scalar-relativistic Hartree-Fock run on neutral Mg atom interacting with a neutral Ba atom in vacuum, lowest electronic state found, relative to the separate atoms (remark: not checked against measurements) finished: interatomic potential at 1.1 Å = 92.30 eV, interatomic potential at 1.2 Å = 67.87 eV, interatomic potential at 1.3 Å = 50.42 eV, interatomic potential at 1.4 Å = 37.21 eV, interatomic potential at 1.5 Å = 27.38 eV, interatomic potential at 1.6 Å = 20.23 eV
scalar-relativistic ωB97M-V run on an isolated pair of neutral Zr and Bi atoms, lowest electronic state found, relative to the separate atoms (remark: not checked against measurements; lacks spin-orbit coupling, which matters here) finished: interatomic potential at 1.1 Å = 198.1 eV, interatomic potential at 1.2 Å = 133.6 eV, interatomic potential at 1.3 Å = 91.12 eV, interatomic potential at 1.4 Å = 62.09 eV, interatomic potential at 1.5 Å = 42.30 eV, interatomic potential at 1.6 Å = 28.81 eV
scalar-relativistic LDA run on an isolated pair of neutral Br and Tc atoms, lowest electronic state found, relative to the separate atoms (remark: not checked against measurements) finished: interatomic potential at 0.7 Å = 709.8 eV, interatomic potential at 0.8 Å = 440.1 eV, interatomic potential at 0.9 Å = 278.7 eV, interatomic potential at 1 Å = 176.5 eV, interatomic potential at 1.1 Å = 111.4 eV, interatomic potential at 1.2 Å = 69.60 eV
scalar-relativistic MP2 run on isolated neutral Fe–Fe atom pair, lowest electronic state found, relative to the separate atoms (remark: not checked against measurements) finished: interatomic potential at 0.25 Å = 7370.8 eV, interatomic potential at 0.3 Å = 4738.5 eV, interatomic potential at 0.35 Å = 3217.0 eV, interatomic potential at 0.4 Å = 2282.8 eV, interatomic potential at 0.45 Å = 1595.6 eV, interatomic potential at 0.5 Å = 1107.4 eV
scalar-relativistic r2SCAN run on neutral P atom interacting with a neutral Tc atom in vacuum, lowest electronic state found, relative to the separate atoms (remark: not checked against measurements) finished: interatomic potential at 0.5 Å = 1203.5 eV, interatomic potential at 0.6 Å = 689.0 eV, interatomic potential at 0.7 Å = 421.4 eV, interatomic potential at 0.8 Å = 265.5 eV
scalar-relativistic Hartree-Fock run on an isolated pair of neutral He and Pb atoms, lowest electronic state found, relative to the separate atoms (remark: not checked against measurements; lacks spin-orbit coupling, which matters here) finished: interatomic potential at 1.2 Å = 12.69 eV, interatomic potential at 1.3 Å = 8.542 eV, interatomic potential at 1.4 Å = 5.808 eV, interatomic potential at 1.5 Å = 3.988 eV, interatomic potential at 1.6 Å = 2.762 eV, interatomic potential at 1.8 Å = 1.350 eV
scalar-relativistic LDA run on an isolated pair of neutral Ni and W atoms, lowest electronic state found, relative to the separate atoms (remark: not checked against measurements) finished: interatomic potential at 0.8 Å = 393.8 eV, interatomic potential at 0.9 Å = 225.9 eV
scalar-relativistic PBE0 run on neutral Nb atom interacting with a neutral Tc atom in vacuum, lowest electronic state found, relative to the separate atoms (remark: not checked against measurements) finished: interatomic potential at 0.3 Å = 10516.3 eV, interatomic potential at 0.35 Å = 7149.0 eV, interatomic potential at 0.4 Å = 5074.4 eV, interatomic potential at 0.45 Å = 3556.1 eV, interatomic potential at 0.5 Å = 2558.9 eV, interatomic potential at 0.6 Å = 1438.2 eV
scalar-relativistic MP2 run on neutral I atom interacting with a neutral Hf atom in vacuum, lowest electronic state found, relative to the separate atoms (remark: not checked against measurements) finished: interatomic potential at 0.6 Å = 2207.6 eV, interatomic potential at 0.7 Å = 1258.6 eV, interatomic potential at 0.8 Å = 741.9 eV, interatomic potential at 0.9 Å = 458.2 eV, interatomic potential at 1 Å = 294.8 eV
scalar-relativistic LDA run on an isolated pair of neutral F and Au atoms, lowest electronic state found, relative to the separate atoms (remark: not checked against measurements) finished: interatomic potential at 0.25 Å = 6836.5 eV, interatomic potential at 0.3 Å = 4390.9 eV, interatomic potential at 0.35 Å = 2938.2 eV, interatomic potential at 0.4 Å = 2045.9 eV, interatomic potential at 0.45 Å = 1465.6 eV, interatomic potential at 0.5 Å = 1066.5 eV
scalar-relativistic Hartree-Fock run on an isolated pair of neutral Cr and Sn atoms, lowest electronic state found, relative to the separate atoms (remark: not checked against measurements) finished: interatomic potential at 0.3 Å = 7762.1 eV, interatomic potential at 0.35 Å = 5230.9 eV, interatomic potential at 0.4 Å = 3661.5 eV, interatomic potential at 0.45 Å = 2652.1 eV, interatomic potential at 0.5 Å = 1963.4 eV, interatomic potential at 0.6 Å = 1066.7 eV
scalar-relativistic r2SCAN run on neutral Kr atom interacting with a neutral Lu atom in vacuum, lowest electronic state found, relative to the separate atoms (remark: not checked against measurements) finished: interatomic potential at 0.35 Å = 8754.5 eV, interatomic potential at 0.4 Å = 5959.1 eV, interatomic potential at 0.45 Å = 4197.0 eV, interatomic potential at 0.5 Å = 3022.5 eV, interatomic potential at 0.6 Å = 1590.8 eV, interatomic potential at 0.7 Å = 887.1 eV
scalar-relativistic LDA run on neutral Ag atom interacting with a neutral La atom in vacuum, lowest electronic state found, relative to the separate atoms (remark: not checked against measurements) finished: interatomic potential at 0.35 Å = 9542.5 eV, interatomic potential at 0.4 Å = 6646.3 eV, interatomic potential at 0.45 Å = 4776.5 eV, interatomic potential at 0.5 Å = 3510.5 eV, interatomic potential at 0.6 Å = 1944.8 eV, interatomic potential at 0.7 Å = 1128.0 eV
scalar-relativistic ωB97M-V run on an isolated pair of neutral B and Lu atoms, lowest electronic state found, relative to the separate atoms (remark: not checked against measurements) finished: interatomic potential at 0.15 Å = 10521.4 eV, interatomic potential at 0.2 Å = 5797.8 eV, interatomic potential at 0.25 Å = 3508.2 eV, interatomic potential at 0.3 Å = 2279.3 eV, interatomic potential at 0.35 Å = 1545.6 eV, interatomic potential at 0.4 Å = 1073.9 eV
scalar-relativistic LDA run on neutral Li atom interacting with a neutral Pb atom in vacuum, lowest electronic state found, relative to the separate atoms (remark: not checked against measurements) finished: interatomic potential at 0.4 Å = 794.1 eV, interatomic potential at 0.45 Å = 575.2 eV, interatomic potential at 0.5 Å = 427.1 eV, interatomic potential at 0.6 Å = 250.4 eV
scalar-relativistic ωB97M-V run on neutral Na atom interacting with a neutral La atom in vacuum, lowest electronic state found, relative to the separate atoms (remark: not checked against measurements) finished: interatomic potential at 1.8 Å = 7.075 eV, interatomic potential at 2 Å = 3.506 eV, interatomic potential at 2.2 Å = 1.718 eV, interatomic potential at 2.4 Å = 0.754 eV, interatomic potential at 2.6 Å = 0.190 eV, interatomic potential at 2.8 Å = -0.147 eV
scalar-relativistic MP2 run on neutral Ne atom interacting with a neutral Pt atom in vacuum, lowest electronic state found, relative to the separate atoms (remark: not checked against measurements; lacks spin-orbit coupling, which matters here) finished: interatomic potential at 2.6 Å = 0.111 eV, interatomic potential at 2.8 Å = 0.045 eV
scalar-relativistic PBE0 run on neutral Sn atom interacting with a neutral Sb atom in vacuum, lowest electronic state found, relative to the separate atoms (remark: not checked against measurements) finished: interatomic potential at 2.4 Å = -1.983 eV
scalar-relativistic PBE0 run on neutral P atom interacting with a neutral Sb atom in vacuum, lowest electronic state found, relative to the separate atoms (remark: not checked against measurements) finished: interatomic potential at 0.25 Å = 8121.3 eV, interatomic potential at 0.3 Å = 5420.1 eV, interatomic potential at 0.35 Å = 3742.8 eV, interatomic potential at 0.45 Å = 1903.3 eV, interatomic potential at 0.5 Å = 1415.1 eV, interatomic potential at 0.6 Å = 837.9 eV
scalar-relativistic PBE0 run on neutral Cu atom interacting with a neutral Ba atom in vacuum, lowest electronic state found, relative to the separate atoms (remark: not checked against measurements) finished: interatomic potential at 0.7 Å = 737.4 eV, interatomic potential at 0.8 Å = 439.1 eV, interatomic potential at 0.9 Å = 262.2 eV, interatomic potential at 1 Å = 159.6 eV, interatomic potential at 1.1 Å = 99.73 eV, interatomic potential at 1.2 Å = 63.73 eV
scalar-relativistic CCSD(T) run on an isolated pair of neutral Ne and Cs atoms, lowest electronic state found, relative to the separate atoms (remark: not checked against measurements) finished: interatomic potential at 1.2 Å = 42.71 eV, interatomic potential at 1.3 Å = 30.01 eV, interatomic potential at 1.4 Å = 21.54 eV, interatomic potential at 1.5 Å = 15.60 eV, interatomic potential at 1.6 Å = 11.29 eV, interatomic potential at 1.8 Å = 5.793 eV
scalar-relativistic ωB97M-V run on neutral Rb atom interacting with a neutral Sn atom in vacuum, lowest electronic state found, relative to the separate atoms (remark: not checked against measurements) finished: interatomic potential at 2.2 Å = 2.944 eV, interatomic potential at 2.4 Å = 1.271 eV, interatomic potential at 2.6 Å = -0.031 eV, interatomic potential at 2.8 Å = -0.775 eV
scalar-relativistic MP2 run on neutral Ge atom interacting with a neutral Zr atom in vacuum, lowest electronic state found, relative to the separate atoms (remark: not checked against measurements) finished: interatomic potential at 1.6 Å = 9.871 eV, interatomic potential at 1.8 Å = 2.104 eV, interatomic potential at 2 Å = -0.918 eV, interatomic potential at 2.2 Å = -2.672 eV
scalar-relativistic ωB97M-V run on neutral N atom interacting with a neutral K atom in vacuum, lowest electronic state found, relative to the separate atoms (remark: not checked against measurements) finished: interatomic potential at 0.1 Å = 9893.2 eV, interatomic potential at 0.125 Å = 6955.8 eV, interatomic potential at 0.15 Å = 5144.4 eV, interatomic potential at 0.2 Å = 3064.3 eV, interatomic potential at 0.25 Å = 1941.2 eV, interatomic potential at 0.3 Å = 1288.4 eV
scalar-relativistic ωB97M-V run on neutral Ge atom interacting with a neutral Se atom in vacuum, lowest electronic state found, relative to the separate atoms (remark: not checked against measurements) finished: interatomic potential at 2 Å = -4.694 eV
scalar-relativistic MP2 run on neutral P atom interacting with a neutral Xe atom in vacuum, lowest electronic state found, relative to the separate atoms (remark: not checked against measurements) finished: interatomic potential at 2.8 Å = 0.762 eV, interatomic potential at 3 Å = 0.410 eV, interatomic potential at 3.25 Å = 0.173 eV, interatomic potential at 3.5 Å = 0.060 eV, interatomic potential at 3.75 Å = 0.010 eV
scalar-relativistic PBE0 run on neutral Co atom interacting with a neutral Pt atom in vacuum, lowest electronic state found, relative to the separate atoms (remark: not checked against measurements; lacks spin-orbit coupling, which matters here) finished: interatomic potential at 1.6 Å = 5.708 eV, interatomic potential at 1.8 Å = 0.062 eV, interatomic potential at 2 Å = -2.112 eV
scalar-relativistic PBE0 run on neutral Ti atom interacting with a neutral Sb atom in vacuum, lowest electronic state found, relative to the separate atoms (remark: not checked against measurements) finished: interatomic potential at 0.25 Å = 11411.8 eV, interatomic potential at 0.3 Å = 7368.6 eV, interatomic potential at 0.35 Å = 4966.2 eV, interatomic potential at 0.4 Å = 3482.3 eV, interatomic potential at 0.45 Å = 2527.0 eV, interatomic potential at 0.5 Å = 1882.8 eV
scalar-relativistic CCSD(T) run on neutral Se atom interacting with a neutral Pd atom in vacuum, lowest electronic state found, relative to the separate atoms (remark: not checked against measurements) finished: interatomic potential at 0.45 Å = 3240.0 eV, interatomic potential at 0.5 Å = 2300.9 eV, interatomic potential at 0.6 Å = 1247.0 eV, interatomic potential at 0.7 Å = 735.8 eV, interatomic potential at 0.8 Å = 453.7 eV, interatomic potential at 0.9 Å = 283.5 eV
scalar-relativistic Hartree-Fock run on neutral Rh atom interacting with a neutral Hg atom in vacuum, lowest electronic state found, relative to the separate atoms (remark: not checked against measurements) finished: interatomic potential at 0.9 Å = 457.6 eV, interatomic potential at 1 Å = 287.7 eV, interatomic potential at 1.1 Å = 186.5 eV, interatomic potential at 1.2 Å = 122.7 eV, interatomic potential at 1.3 Å = 82.63 eV, interatomic potential at 1.4 Å = 56.01 eV
scalar-relativistic ωB97M-V run on neutral Mn atom interacting with a neutral Ru atom in vacuum, lowest electronic state found, relative to the separate atoms (remark: not checked against measurements) finished: interatomic potential at 0.6 Å = 986.4 eV, interatomic potential at 0.7 Å = 533.2 eV, interatomic potential at 0.8 Å = 297.5 eV, interatomic potential at 0.9 Å = 172.1 eV, interatomic potential at 1 Å = 101.4 eV, interatomic potential at 1.1 Å = 59.64 eV
scalar-relativistic r2SCAN run on neutral P atom interacting with a neutral Mn atom in vacuum, lowest electronic state found, relative to the separate atoms (remark: not checked against measurements) finished: interatomic potential at 0.5 Å = 773.0 eV, interatomic potential at 0.6 Å = 452.1 eV, interatomic potential at 0.7 Å = 276.6 eV, interatomic potential at 0.8 Å = 165.5 eV, interatomic potential at 0.9 Å = 98.46 eV, interatomic potential at 1 Å = 60.02 eV